First-principles data

revTPSS gives BaZrSe2 (P63/mmc) (remark: doubtful: it includes the strain energy of another functional's geometry) a formation energy of -1.5 eV per atom.